Simulation summary

AlIn<sub>2</sub>ScO<sub>6</sub> (R3), R3 atomic arrangement with 46% mixed pairs / LAK (remark: doubtful: it includes the strain energy of another functional's geometry) / energy per atom referenced to the R3-ordered phase with 42% unlike pairs 0.259 meV atom⁻¹